Computed values

formula; space group; method; energy of formation [eV per atom]; measured
orthorhombic CsI₃; Pnma, orthorhombic; GGA-PBEsol; -1.08; formation enthalpy -361 kJ/mol (orthorhombic)